Within PET-OMat-S (machine-learned potential), the point defect S_P (site 2 of 3) in Nb₄AsP₃ in Cc (sublattice concentration 1/12) is found to have a ΔE_sub of -0.17 eV.
The (110) surface of B2 NiAl in Pm-3m (22.3 Å film) was studied in EAM (force field), where its surface energy σ equals 1.89 J m⁻².
the (100) Hf₂Zr₂AuCu surface in C2/m (slab thickness = 16.9 Å) was studied in PET-MAD-S 1.6 (machine-learned potential), where its surface energy σ equals 2.48 J m⁻².
the (0001) LiHg₃ surface in P6₃/mmc (slab thickness = 4.8 Å) was studied in r²SCAN, where its calculated band gap equals 0.00 eV. Experiment gives bulk LiHg3 (DO_19, P63/mmc) a band gap of 0 eV (a metal, no gap).
Within PBEsol, LaY₂ScO₆ in R3 is found to have an electron band mass of 0.79 mₑ.
the (11-20) In₂Ga₂P₃As surface in R3m (slab thickness = 6.1 Å) was studied in PBE, where its surface energy σ equals 0.57 J m⁻².
Within r²SCAN, a neutral N interstitial in MnP-type PdGe in Pnma (32-atom cell) is found to have an electronic DOS in a window of about ±0.4 eV centered on the Fermi energy of 0.262 states/eV per atom.
Within MACE-MPA-0 (machine-learned potential), the (11-20) hexagonal yttrium oxysulphide surface (slab thickness = 5.7 Å) is found to have a surface energy σ of 1.17 J m⁻².